Simulation summary

With r2SCAN meta-GGA, we obtain for Sc2HfIn3 (P4/mmm) a lattice constant a of 3.177 Å, a lattice constant c of 12.99 Å, a density of 7.761 g/cm³, a mean distance to the nearest neighbour of 3.119 Å and a shortest distance between two atoms of 3.116 Å. Calculations on the Ba₂Sr₃Ca₄(001) surface (C2/m, no. 12) (film thickness 8.6 Å) with r2SCAN+SOC yield a work function of 2.58 eV. With r2SCAN meta-GGA, we obtain for Co₄Cu (R3̄m, no. 166) a density of states within about 0.2 eV of the Fermi level of 0.667 states/eV per atom, a spin polarisation near the Fermi level of -61.10 %, a shear modulus (Hill average) of 94.36 GPa, a Young's modulus (Hill average) of 244.8 GPa, an elastic constant C11 of 378.4 GPa and an elastic constant C12 of 142.3 GPa. With r2SCAN meta-GGA, we obtain for the (110) surface of TaV5W4 (P4/mmm) (8.7 Å film) a theoretical band gap of 0.00 eV. With rigid-ion Morse (force field), we obtain for Zr4Ti3SnO16 (Pmm2) (remark: doubtful: the cell and its end members may not have kept one structure) an energy of mixing from ZrTiO4 and ZrSnO4 in the Pmma structure of 4.031 meV/atom. With r2SCAN+rVV10, we obtain for the Nb₂CrMn(110) surface (Fm3̄m, no. 225) (film thickness 10.8 Å) a work function of 4.55 eV. With r2SCAN meta-GGA, we obtain for CaIrNi (C2/m, no. 12) a density of states within about 0.4 eV of the Fermi level of 0.675 states/eV per atom. With DFT (PBEsol), we obtain for a neutral Ga-on-In antisite (site 1 of 2) in In4GaTe3Se2 (C2/m) (30-atom cell) a density of states within about 0.4 eV of the Fermi level of 0.434 states/eV per atom. With MACE-MPA-0 (machine-learned potential), we obtain for a neutral missing P atom (V_P) (site 2 of 3) in Ga₆P₃As₂Sb (Pm, no. 6) (24 atoms per supercell, pure elements as reference) a formation energy of 2.29 eV. With r2SCAN meta-GGA, we obtain for MnTeMoO₆ (P2₁2₁2, no. 18) (remark: not the ground state) a magnetic moment of 0.56 μB per atom. Calculations on a neutral Cu-on-Zr antisite in Zr4NiCu (P4/mcc) (24-atom cell) with r2SCAN+SOC yield a density of states within about 0.4 eV of the Fermi level of 1.053 states/eV per atom. Calculations on VNi₅ (C2/m, no. 12) with DFT (PBEsol) yield a volume of 10.6 Å³ per atom. With r2SCAN+rVV10, we obtain for a neutral H interstitial (Hᵢ) in WPt₂Ni₂ (C2/m, no. 12) (30 atoms per supercell, pure elements as reference) a formation energy of 0.27 eV. With r2SCAN+rVV10, we obtain for the (010) surface of Zr2NiS4 (Cm) (5.5 Å film) an ionization energy of 4.69 eV. With DFT (PBEsol), we obtain for the L12 MnPt₃(311) surface (Pm3̄m, no. 221) (film thickness 7.0 Å) a mean distance to the nearest neighbour of 2.644 Å, a distance between the film's outermost nuclei of 5.653 Å and a shortest distance between two atoms of 2.608 Å. Calculations on a neutral Al antisite on the Y site (Al_Y) in ordered YCu₂Ga₀.₅Al₁.₅ (P4̄m2, no. 115) (30-atom supercell) with DFT-LDA yield a density of states within about 0.4 eV of the Fermi level of 0.440 states/eV per atom. With r2SCAN+rVV10+SOC, we obtain for CaCu4Al7Pb (P1) (far pair) (remark: doubtful: the cells may differ in a second way, such as a distortion that only some of them made, so their differences needn't come from the stated change) a density of states within about 0.4 eV of the Fermi level of 0.267 states/eV per atom. Calculations on the Ti₄InSbN₂(112̄0) surface (P6̄m2, no. 187) (film thickness 4.7 Å) with r2SCAN meta-GGA yield a theoretical band gap of 0.00 eV. With r2SCAN+SOC, we obtain for ZrNbVGe₆ (P2, no. 3) a volume of 16.2 Å³ per atom. Calculations on La₂CoGe₂ (C2/m, no. 12) with r2SCAN meta-GGA yield a lattice constant a of 11.22 Å, a lattice constant b of 4.201 Å and a lattice constant c of 11.12 Å. With vdW-DF-cx, we obtain for the BaWN₃(010) surface (C2/m, no. 12) (film thickness 7.7 Å) an electron affinity of 1.59 eV. With r2SCAN meta-GGA, we obtain for the HfAuAg(110) surface (P4/mmm, no. 123) (film thickness 7.5 Å) a work function of 4.41 eV. Calculations on a neutral missing Au atom (V_Au) in AuInSb (P3m1, no. 156) (27 atoms per supercell, pure elements as reference) with mBEEF (remark: doubtful: it includes the strain energy of another functional's geometry) yield a formation energy of 0.87 eV. With HISS, we obtain for a neutral missing Te atom (V_Te) (site 4 of 5) in Cd₇S₂Te₅ (R3m, no. 160) (42-atom supercell) a theoretical widest gap near the Fermi level of 1.196 eV and a theoretical gap between filled and empty levels of 1.196 eV. With r2SCAN meta-GGA, we obtain for a Pd-for-Cu substitution (Pd_Cu) in TiCu₂ (Fd3̄m, no. 227) (1 in every 16 substituted) a density of states within about 0.4 eV of the Fermi level of 0.826 states/eV per atom, a spin polarisation near the Fermi level of 25.82 %, a net spin moment of the cell of 15.45 μB and a largest spin moment on one atom of 1.401 μB. Calculations on the NiAuSn₆(110) surface (C2/m, no. 12) (film thickness 9.9 Å) with DFT-LDA yield a work function of 4.46 eV. Calculations on Sr₂Sc₄SO₇ (C2/m, no. 12) with MACE-MPA-0 (machine-learned potential) yield a transverse speed of sound in a polycrystal of 3.778 km/s and an elastic Debye temperature of 521.9 K. Calculations on a sheet of SnTeS4 (Pmn21) (4 layers) with DFT-LDA (remark: doubtful) yield an electron affinity of 5.28 eV. With HSE06 hybrid DFT, we obtain for LuPdAu₃ (Cm, no. 8) a theoretical band gap of 0.00 eV. Calculations on Na2ScSbSe3S (Pm) with PET-OMat-S+D3(BJ) (machine-learned potential) yield a formation energy of -1.19 eV per atom. With HSE06 hybrid DFT, we obtain for a slab cut parallel to the (110) plane of Sc₃RuAg₂ (~9 Å thick, indexed on the ordered crystal's axes) a density of states within about 0.2 eV of the Fermi level of 0.619 states/eV per atom. Calculations on Zr2Si (I4/mmm) with DFT-LDA yield a density of states within about 0.2 eV of the Fermi level of 0.584 states/eV per atom.